Calculated properties

[SevenNet-0 (machine-learned potential)] A-La2O3(0001), 18.5 Å thick film: γ_surf = 0.7 J m-2
[SevenNet-0 (machine-learned potential)] Y2Sc2InN5(110) (I4/mmm, No. 139), 7.1 Å thick film: γ_surf = 0.9 J m-2
[GGA-PBE] CSi2N4(010) (P2_1/m, No. 11), 6.9 Å thick film (remark: doubtful: it includes the strain energy of another functional's geometry): γ_surf = 1.6 J m-2
[SevenNet-0 (machine-learned potential)] MgGeN2(11-20) (P3m1, No. 156), 4.8 Å thick film: γ_surf = 1.2 J m-2
[DFT-LDA] wurtzite InAs (P63mc), (11-20) surface, 6.4 Å film: γ_surf = 0.6 J m-2; vs measured: InAs (F-43m): surface energy = 0.43 J/m² (single crystal, (110) face, indentation)
[PET-OMAD-S (machine-learned potential)] BiSb (R3m), (11-20) surface, 13.3 Å film: γ_surf = 0.4 J m-2
[MEAM (force field)] CoCu5(001) (P2/m, No. 10), 18.5 Å thick film: γ_surf = 1.2 J m-2
[GGA-PBE] AuCuIn8 (C222), (010) surface, 18.3 Å film: γ_surf = 0.4 J m-2
[PET-MAD-S 1.6 (machine-learned potential)] In5P2As3 (R3m), (11-20) surface, 8.6 Å film: γ_surf = 0.6 J m-2
[GGA-PBE] C49 TiSi2 (Cmcm), (001) surface, 8.9 Å film: γ_surf = 1.6 J m-2
[SevenNet-l3i5+D3(BJ) (machine-learned potential)] alpha-cristobalite GeO2(100) (P4_12_12, No. 92), 5.0 Å thick film: γ_surf = 0.6 J m-2
[PBE+D3(BJ)] AlCu(001) (Pmmn, No. 59), 10.3 Å thick film (remark: doubtful: it includes the strain energy of another functional's geometry): γ_surf = 1.9 J m-2